Q: What does DFT-r2SCAN give for rhombohedral Sr3Th3PuN8 (R-3m)?
A: The average QTAIM charge of Sr is 1.48 e, the average QTAIM charge of Th is 2.37 e, the average QTAIM charge of Pu is 2.14 e and the average QTAIM charge of N is -1.71 e.

Task: estimate the DFT-r2SCAN result for orthorhombic Gd2Rh2Cd (Immm).
Answer: average QTAIM charge of Gd 1.45 e, average QTAIM charge of Rh -1.34 e and average QTAIM charge of Cd -0.23 e

Q: What does r2SCAN+rVV10 give for monoclinic Ag2HgGeTeS3 (Cm)?
A: The average QTAIM charge of Ag is 0.37 e, the average QTAIM charge of Hg is 0.46 e, the average QTAIM charge of Ge is 1.18 e, the average QTAIM charge of Te is -0.18 e and the average QTAIM charge of S is -0.74 e.

Task: estimate the r2SCAN+rVV10 result for orthorhombic K9BiP4S16 (P21212).
Answer: average QTAIM charge of K 0.83 e, average QTAIM charge of Bi 1.42 e, average QTAIM charge of P 1.63 e and average QTAIM charge of S -0.97 e

Q: What does DFT-r2SCAN give for monoclinic La8MgZn2 (C2/m)?
A: The average QTAIM charge of La is 0.44 e, the average QTAIM charge of Mg is -0.73 e and the average QTAIM charge of Zn is -1.39 e.

Task: estimate the DFT-r2SCAN result for rhombohedral YSc2Pd4Ga (R-3m).
Answer: average QTAIM charge of Y 1.70 e, average QTAIM charge of Sc 1.59 e, average QTAIM charge of Pd -1.28 e and average QTAIM charge of Ga 0.24 e

Q: What does r2SCAN+rVV10 give for orthorhombic ScInTe3 (Cmc21)?
A: The average QTAIM charge of Sc is 1.71 e, the average QTAIM charge of In is 0.80 e and the average QTAIM charge of Te is -0.83 e.

Task: estimate the r2SCAN+rVV10 result for monoclinic Tl3La2NpTe6 (C2/m).
Answer: average QTAIM charge of Tl 0.49 e, average QTAIM charge of La 1.72 e, average QTAIM charge of Np 1.66 e and average QTAIM charge of Te -1.09 e

Q: What does DFT-r2SCAN give for orthorhombic Cu3Al (Pmmm)?
A: The average QTAIM charge of Cu is -0.50 e and the average QTAIM charge of Al is 1.51 e.

Task: estimate the DFT-r2SCAN result for hexagonal Fe4ZnGaC2 (P-6m2).
Answer: average QTAIM charge of Fe 0.58 e, average QTAIM charge of Zn 0.00 e, average QTAIM charge of Ga -0.03 e and average QTAIM charge of C -1.14 e

Task: estimate the r2SCAN+rVV10 result for triclinic C10H12MoO2S4 (P-1).
Answer: average QTAIM charge of Mo 1.46 e, average QTAIM charge of H 0.05 e, average QTAIM charge of C 0.10 e, average QTAIM charge of O -1.19 e and average QTAIM charge of S -0.15 e

Q: What does DFT-r2SCAN give for orthorhombic WRu6Al5 (Cmmm)?
A: The average QTAIM charge of W is 0.91 e, the average QTAIM charge of Ru is -1.86 e and the average QTAIM charge of Al is 2.05 e.

Task: estimate the r2SCAN+rVV10 result for KSbSe2 (P-1).
Answer: average QTAIM charge of K 0.81 e, average QTAIM charge of Sb 0.92 e and average QTAIM charge of Se -0.87 e

Task: estimate the DFT-r2SCAN result for La2IrPdP2O2 (P-4m2).
Answer: average QTAIM charge of La 2.01 e, average QTAIM charge of Ir -0.44 e, average QTAIM charge of Pd -0.15 e, average QTAIM charge of P -0.37 e and average QTAIM charge of O -1.35 e

Q: What does DFT-r2SCAN give for orthorhombic Cu3MnTe2S2 (Cmm2)?
A: The average QTAIM charge of Cu is 0.40 e, the average QTAIM charge of Mn is 0.94 e, the average QTAIM charge of Te is -0.30 e and the average QTAIM charge of S is -0.77 e.

Q: What does r2SCAN+rVV10 give for orthorhombic BaAg2TeSe4 (I222)?
A: The average QTAIM charge of Ag is 0.28 e, the average QTAIM charge of Ba is 1.49 e, the average QTAIM charge of Te is 0.81 e and the average QTAIM charge of Se is -0.71 e.

Task: estimate the DFT-r2SCAN result for orthorhombic Ca2PtIn (Amm2).
Answer: average QTAIM charge of Ca 1.36 e, average QTAIM charge of Pt -1.87 e and average QTAIM charge of In -0.86 e

Task: estimate the r2SCAN+rVV10 result for Cs2TlAgBr4 (Cmcm).
Answer: average QTAIM charge of Cs 0.84 e, average QTAIM charge of Tl 0.67 e, average QTAIM charge of Ag 0.42 e and average QTAIM charge of Br -0.69 e

Task: estimate the DFT-r2SCAN result for Fe4Ni7Cu (P-1).
Answer: average QTAIM charge of Fe 0.37 e, average QTAIM charge of Ni -0.20 e and average QTAIM charge of Cu -0.04 e

Q: What does DFT-r2SCAN give for monoclinic Li4Ca2MgSi2N6 (C2/m)?
A: The average QTAIM charge of Li is 0.86 e, the average QTAIM charge of Ca is 1.45 e, the average QTAIM charge of Mg is 1.69 e, the average QTAIM charge of Si is 3.09 e and the average QTAIM charge of N is -2.37 e.

Task: estimate the r2SCAN+rVV10 result for monoclinic CsRb3Ag2Sb2 (Pm).
Answer: average QTAIM charge of Cs 0.68 e, average QTAIM charge of Rb 0.73 e, average QTAIM charge of Ag -0.34 e and average QTAIM charge of Sb -1.09 e

Q: What does r2SCAN+U give for rhombohedral Cs3Y3PuO8 (R-3m)?
A: The average QTAIM charge of Cs is 0.81 e, the average QTAIM charge of Y is 2.19 e, the average QTAIM charge of Pu is 2.35 e and the average QTAIM charge of O is -1.42 e.

Q: What does DFT-r2SCAN give for trigonal Ac3NpP2N8 (P-3m1)?
A: The average QTAIM charge of Ac is 2.12 e, the average QTAIM charge of Np is 2.31 e, the average QTAIM charge of P is 3.50 e and the average QTAIM charge of N is -1.96 e.

Task: estimate the DFT-r2SCAN result for orthorhombic LaScCu3 (Cmcm).
Answer: average QTAIM charge of La 1.39 e, average QTAIM charge of Sc 1.49 e and average QTAIM charge of Cu -0.96 e